Computed values

Task: estimate the RPBE on r²SCAN geometries result for an Nb atom occupying an Ti site in amorphous Ti42C17N41 (average over sites) (remark: not checked against measurements; a learned potential made the glass).
Answer: site-substitution energy against elemental bulk Nb and Ti 0.92 eV

Task: estimate the r²SCAN with HSE06 band edges result for interstitial Cr in zinc-blende CdS (F-43m) (remark: a lower state may be missing; less sure for a partly filled d or f shell; a charge may not be stable; an unsure finite-size correction).
Answer: (+2/+3) triple donor level above the valence band 0.25 eV and (+2/+3) triple donor level below the conduction band 1.86 eV

Q: What does LDA give for wurtzite GaN with 8.33% Gd on the cation sublattice (no applied stress, one quasirandom Ga44Gd4N48 supercell, single-domain homogeneous reversal by way of the h-BN-type structure) (remark: the same calculation in r2SCAN+rVV10 missed its lab check; real films switch at far lower fields)?
A: The intrinsic coercive field from the maximum slope of the switching path, forward is 36.5 MV/cm and the intrinsic switching field from the maximum slope of the energy path, backward is 36.4 MV/cm.

Task: estimate the HSE06 on r²SCAN geometries result for an O atom (bonded to 3 In and 1 Zn; 3.68 Å from the defect) at interstitial H (charge -1; as a hydroxyl; nearest metals Ga at 2.4 Å, In at 2.6 Å, In at 2.8 Å, Ga at 2.8 Å and In at 2.8 Å) in InGaZnO4 (amorphous, low density, 5.53 g/cm³) (remark: such values missed their lab check; a learned potential made the glass; the structure isn't a minimum in HSE06; metals trap two of the electrons, and in HSE06 such forms are almost never as stable as charge +1; includes a lasting rearrangement of the glass; the sign means little, as η is near 1).
Answer: nuclear quadrupole coupling constant C_Q of ¹⁷O -4.05 MHz